At the mBEEF level, BaIrOS [P21/m] (remark: doubtful: it includes the strain energy of another functional's geometry) shows a ΔH_mix relative to BaIrO2 (Cmcm) and BaIrS2 (Cmcm) of 65.35 meV/atom.